Simulation summary

| Formula | Case | Functional | Remark | BE(Mg 2p3/2) relative to E_vac of the surface prior to adsorption (single-line experimental calibration) [eV] |
|---|---|---|---|---|
| pristine MgO(100) | surface Mg atom (bonded to 3 O, and to F of the adsorbate; 0.6 Å above the adsorbate-free surface's top heavy atom) beside reacted F2 (split into 2 × F (on Mg)), adsorbed at an areal density of 0.71/nm² | r²SCAN ΔSCF on r²SCAN+rVV10 geometries | its lab check passed, but had no case like this; its calibration, in a metal, may not carry over; other products may be lower | 54.37 |